Computed values

Yb5Si3 (P63/mcm), (10-11) surface, 11.9 Å film by HISS -> vacuum work function 2.6 eV
Ba1 Ga2 Mg1 Zn2 (No. 164), (11-20) slab, 8.8 Å thick film by LDA -> vacuum work function 3.6 eV
BaGa (P63/mmc), (11-20) surface, 16.8 Å film by PBEsol -> vacuum work function 2.7 eV
Mg3 Pd1, (11-20) film, thickness of about 12 Å, with substitution of the outermost Mg by Au by PBEsol -> vacuum work function 4.7 eV